| formula | space group | case | method | remark | ΔHf [eV per atom] | measured |
|---|---|---|---|---|---|---|
| SSe2TeW2 | P3m1 | P3m1 site ordering, fraction of unlike pairs = 17% | rev-vdW-DF2 | - | -0.49 | - |
| SSeSn2Te2 | Cm | - | rVV10 | - | -0.15 | - |
| MnO2Zn | P-6m2 | - | DFT-PBEsol | not the ground state | -1.30 | - |
| GeHfO6SnZr | R3m | - | DFT-PBE | - | -2.48 | - |
| C5GeSn6 | Cm | - | DFT-PBEsol | doubtful: it includes the strain energy of another functional's geometry | 0.78 | - |
| Nb2S3Se | P3m1 | - | optB86b-vdW | doubtful: it includes the strain energy of another functional's geometry | -1.10 | - |
| Ge3MoSi3W2 | I4mm | - | MS2 | doubtful: it includes the strain energy of another functional's geometry | -0.18 | - |
| K4TeO5 | P-1 | - | SevenNet-0 (machine-learned potential) | - | -1.48 | - |
| InNb2O8Sc | P2 | - | DFT-PBE | doubtful: it includes the strain energy of another functional's geometry | -2.76 | - |
| InKSn | F-43m | - | PBE+D3(BJ) | - | -0.09 | - |
| YCN | C2/m | - | DFT-r2SCAN | - | -0.76 | - |
| AsBiSTe2 | R3m | - | PET-MAD-S 1.6 (machine-learned potential) | doubtful: it includes the strain energy of another functional's geometry | -0.08 | - |
| GaLa6Mg | P4/mmm | - | PET-OMAD-S (machine-learned potential) | - | -0.25 | - |
| As2GeS2Te2 | I-4m2 | - | DFT-PBE | - | 0.13 | - |
| F4GaLi | R-3m | - | SevenNet-0 (machine-learned potential) | - | -2.54 | - |
| BiVO3 | P4mm | - | DFT-PBEsol | - | -1.77 | - |
| HfO8Ti3 | P-4m2 | - | SevenNet-0 (machine-learned potential) | - | -3.08 | - |
| MoO6Sr2Zn | I4/m | - | DFT-PBEsol | - | -2.47 | - |
| Au2CuSn | P4mm | - | PET-MAD-S 1.6 (machine-learned potential) | - | 0.04 | - |
| CuSe | Fm-3m | - | vdW-DF-cx | - | -0.01 | CuSe (α, P63/mmc): formation enthalpy -39.5 kJ/mol, or -0.205 eV/atom (298.15 K, direct synthesis calorimetry) |
| cubic PbTiO3 | Pm-3m | started as Pm-3m | DFT-r2SCAN | doubtful: it includes the strain energy of another functional's geometry | -2.49 | PbTiO3 (macedonite, P4mm): formation enthalpy -1198.7 kJ/mol, or -2.4847 eV/atom (298.15 K) |
| CNb2Si | R-3m | - | DFT-PBE | - | -0.45 | - |
| EuSn6V6 | P6/mmm | - | PBE+U | - | -0.13 | - |
| As2GaIn | P3m1 | - | DFT-PBE | - | -0.26 | - |
| Cu4Si4SrZr | P4mm | - | SevenNet-l3i5 (machine-learned potential) | - | -0.35 | - |
| Se2SnTe2Zr | P2/m | - | rVV10 | doubtful: it includes the strain energy of another functional's geometry | -0.57 | - |
| C4Ge2Li | Amm2 | - | DFT-r2SCAN | doubtful: it includes the strain energy of another functional's geometry | 0.59 | - |
| Ge5Si7 | Cm | - | DFT-PBE | doubtful: it includes the strain energy of another functional's geometry | 0.02 | - |
| InNi3Sn3 | Cm | - | DFT-r2SCAN | doubtful: it includes the strain energy of another functional's geometry | -0.17 | - |
| Sr2VSi2O8 | P4bm | - | PBE+U | - | -3.20 | - |
| B5InN6 | P-6m2 | - | optB88-vdW | doubtful: it includes the strain energy of another functional's geometry | 0.17 | - |
| S5V2 | Cmmm | - | DFT-r2SCAN | doubtful: it includes the strain energy of another functional's geometry | -0.54 | - |